Calculated properties

* a-In–Ga–Zn–O with cation ratio In:Ga:Zn = 5:1:6, In atom (bonded to 5 O; 3.96 Å from the defect) at an O vacancy (charge 0; the missing O was bonded to 1 In, 1 Ga and 2 Zn; nearest metals Ga at 1.4 Å, Zn at 1.6 Å, Zn at 1.7 Å, In at 2.7 Å and Zn at 3.3 Å): LAK on r²SCAN geometries (remark: such values missed their lab check, which had only other elements; a learned potential made the glass) quadrupole coupling C_Q of ¹¹⁵In -260 MHz
* wz-Al0.75Sc0.25N:Ca,Si with 2.08% Ca and 2.08% Si as percentages of all cation sites, fully relaxed, one Al34Sc12SiCaN48 SQS, uniform switching through the layered hexagonal (P6_3/mmc) structure: r²SCAN+rVV10 (remark: not checked against measurements) switching barrier 131.5 meV per formula unit, energy of the reversed state relative to the start, with the dopants left in place 12.1 meV per formula unit, spontaneous polarization (half the charge switched along c) 117.3 μC/cm²
* hexagonal TaSi2 in P6222, interstitial Cr: PBEsol on r²SCAN geometries (remark: not checked against measurements) solution energy (against bulk Cr) 2.98 eV
* zincblende SiGe in F-43m, interstitial Mn, an ordered alloy, charge +2, spin 5/2, about Td symmetry, nucleus: Ge with 4 Si at 2.40 Å, 4.91 Å from the atom with the most spin, mean of 4 alike: HSE06 net spin on the atom (in its Voronoi cell) 0.018 electrons, net s spin on the atom (in its PAW sphere) 0.002 electrons, net p spin on the atom (in its PAW sphere) 0.010 electrons, net d spin on the atom (in its PAW sphere) 0.001 electrons
* near-interfacial nitrogen vacancy in the Al2O3/Al0.25Ga0.75N(0001) system, 0.9 Å into the Al0.25Ga0.75N from interface 2, the N face, (000-1), of Al0.25Ga0.75N against Al2O3, total charge +2, reaction: H in the N vacancy → the vacancy + H on a nearby anion: r2SCAN (remark: one path at one site in one model; the products have a lower arrangement; not checked against measurements) reverse barrier 0.27 eV, reaction energy (final less initial state) 1.70 eV
* HfZrO4 in Pc, La on the Hf site adjacent to W on the Hf site, polar orthorhombic phase, Hf and Zr in alternate (001) planes, charge -2, spin 3/2, about C1 symmetry, nucleus: W with 6 O at 2.07 to 2.19 Å, part of the defect and with the most spin: HSE06 (remark: transition-metal guests' couplings missed their lab check; the orbital term is left out, and may be large; the isotropic part lacks core polarization; in a test radical the isotropic part was over 25% off the all-electron value) axial ¹⁸³W hyperfine coupling b (A∥ = a + 2b) -2.45 MHz
* amorphous InGaZnO4 with 6.9 OH/nm², band of the O-H stretch of hydrogen-bonded OH bonded to Ga (one mode per cell) at the reacting site before the step O-ZrCl3* + H2O → O-ZrCl2(OH)* + HCl (earlier: ZrCl4 binds at O-H and loses Cl as HCl), computational cell 1.2 nm² in area: rev-vdW-DF2 (remark: such values missed their lab check in r2SCAN+rVV10; one small patch, and a learned potential made the glass; other bonds also changed, which the equation doesn't show) harmonic wavenumber 3506 cm-1
* Rh growth on Rh(211) by thermal ALD with sequential exposures to Rh(hexafluoroacetylacetonate)(CO)2 and NH3, doses: 10 Pa for 2 s then 100 Pa for 10 s, with 5 s purges, hfac: hexafluoroacetylacetonate: a mean-field microkinetic model on RPBE//rev-vdW-DF2 (worse than guessing on published processes) (remark: this model missed its lab check; every site acts as a step edge in the model; the precursor already loosens a ligand as it lands; the model has no sink for the precursor's carbon, so any that stays limits growth; self-limited growth) net Rh growth per cycle (300 °C) 0.69 atoms/nm², net Rh growth per cycle (400 °C) 2.0 atoms/nm²
* polar Pca2₁ phase of ZrO2 with 12.5 cat.% Sc and 6.25 cat.% Mo, stress-free, single Zr26Sc4Mo2O64 special quasirandom structure, lowest-barrier path found without constraints for polarization reversal in 32 formula units: PBEsol (remark: not checked against measurements) switching barrier 14.8 meV per formula unit
* one-layer AgAlP2S6 sheet adopting the CuInP2S6 structure, undisplaced configuration, polar-phase lattice constants: PBEsol (remark: not checked against measurements; it has no polar well) energy relative to the polar form 0.0 meV per 10-atom cell
* TiI4(ads) → TiI3(ads) + I(ads) on Al3Ti(110) (Al termination, H precoverage 17.1 nm⁻²), cell cross-section 1.4 nm^2: optB88-vdW//rev-vdW-DF2 (remark: the same calculation in rev-vdW-DF2 missed its lab check on clean surfaces' barriers; the surface itself rearranges; the layer rearranges into a higher form than its reference, and a lower one may exist; an adsorbed state may be short-lived; it may split as it lands; the search may have missed a lower arrangement of the layer) activation barrier from the adsorbed reactant 0.13 eV
* 4H-SiC(0001) with 1 ML of H atop the surface Si atoms, band of the rock of CH3 bonded to Si (mixed with the antisymmetric Si-C stretch of CH3 bonded to Si; the 2nd highest in wavenumber of 3 such; 2 modes per cell) at the reacting site after the step Si-H* + SiMe3(NMe2) → Si-SiMe3* + HNMe2, computational cell 1.0 nm² in area: r²SCAN+rVV10 (remark: the product may have lower forms) harmonic wavenumber (intensity-weighted mean) 765 cm-1